First-principles data

tetragonal Zr2Ir (I4/mcm), (101)-oriented surface, 6.4 Å film / DFT-r2SCAN / N(E) within ~0.2 eV of EF: 1.042 states/eV per atom